{"compound": "TiNiSi-type MnCoGe", "system": "(0 1 0) face, 5.6-Å-thick slab", "method": "r2SCAN", "E_surf [J m-2]": 1.81}